| Crystal | Space group | System | Theory | Remark | Result |
|---|---|---|---|---|---|
| vanadium disilicide | P6222 | Vac(Si) center | LAK + defect scattering theory | not checked against measurements; only the initial slope, as a whole at.% may add far less | isotropic average of the dilute-limit defect resistivity per at.% 57.6 μΩ cm per at.% |
| molybdenum disilicide | I4/mmm | Re(Si) center | r²SCAN + defect scattering theory | not checked against measurements; only the initial slope, as a whole at.% may add far less; may not be converged with the cell's size; spin-orbit coupling would change it | isotropic average of the dilute-limit defect resistivity per at.% 112 μΩ cm per at.%; dilute-limit defect resistivity per at.% for current along a 113 μΩ cm per at.%; residual resistivity increase per at.% of defects along [001], dilute limit 111 μΩ cm per at.% |
| Ni5Al3 | Cmmm | Al(Ni) center, Wyckoff 4h Ni site, lattice parameter a smaller than b | r²SCAN + defect scattering theory | not checked against measurements | isotropic average of the dilute-limit defect resistivity per at.% 24.5 μΩ cm per at.%; dilute-limit defect resistivity per at.% for current along a 17.1 μΩ cm per at.%; residual resistivity increase per at.% of defects along [010], dilute limit 36.7 μΩ cm per at.%; residual resistivity increase per at.% of defects along [001], dilute limit 19.7 μΩ cm per at.% |
| Re2Al | I4/mmm | nitrogen displaced off-center from the aluminum lattice site | PBEsol + defect scattering theory | not checked against measurements | isotropic average of the dilute-limit defect resistivity per at.% 21.7 μΩ cm per at.% |
| gold | Fm-3m | C(i) center | PBEsol + defect scattering theory | - | Δρ0/c in the dilute limit 8.54 μΩ cm per at.% |
| Cu2Al3 | P-3m1 | Al vacancy, the 2d Al site | LAK + defect scattering theory | not checked against measurements | isotropic average of the dilute-limit defect resistivity per at.% 12.4 μΩ cm per at.% |
| titanium monosilicide | Pnma | V(Ti) center | LAK + defect scattering theory | not checked against measurements; only the initial slope, as a whole at.% may add far less | isotropic average of the dilute-limit defect resistivity per at.% 118 μΩ cm per at.% |
| scandium trialuminide | Pm-3m | Hf(Al) center | r²SCAN + defect scattering theory | not checked against measurements | Δρ0/c in the dilute limit 29.5 μΩ cm per at.% |
| NiSi2 | Fm-3m | interstitial B | r²SCAN + defect scattering theory | not checked against measurements; the real crystal may never be dilute in its defects | Δρ0/c in the dilute limit 9.43 μΩ cm per at.% |
| cobalt monosilicide | P213 | Hf(Si) center | PBEsol + defect scattering theory | not checked against measurements; only the initial slope, as a whole at.% may add far less | Δρ0/c in the dilute limit 122 μΩ cm per at.% |
| zirconium disilicide | Cmcm | Cl(i) center | PBEsol + defect scattering theory | not checked against measurements; a host atom left its site as it relaxed; another form has nearly the same energy | isotropic average of the dilute-limit defect resistivity per at.% 60.3 μΩ cm per at.% |
| IrAl | Pm-3m | hydrogen displaced off-center from the iridium lattice site | PBEsol + defect scattering theory | not checked against measurements; spin-orbit coupling would change it | Δρ0/c in the dilute limit 7.75 μΩ cm per at.% |
| titanium disilicide | Cmcm | P(Si) center, Wyckoff 4c site of Si, shortest interatomic distance 2.51 Å (to Si) | RPBE + defect scattering theory | not checked against measurements; may not be converged with the cell's size | isotropic average of the dilute-limit defect resistivity per at.% 3.81 μΩ cm per at.% |
| iridium | Fm-3m | hydrogen displaced off-center from the iridium lattice site | PBEsol + defect scattering theory | - | Δρ0/c in the dilute limit 4.23 μΩ cm per at.% |
| Al3Hf | I4/mmm | interstitial Hf, having pushed one Al off its site, D022 structure | RPBE + defect scattering theory | not checked against measurements; less reliable, as a host atom has left its site | isotropic average of the dilute-limit defect resistivity per at.% 19.1 μΩ cm per at.% |
| copper dialuminide | I4/mcm | Sb(Al) center | LAK + defect scattering theory | not checked against measurements | isotropic average of the dilute-limit defect resistivity per at.% 2.65 μΩ cm per at.% |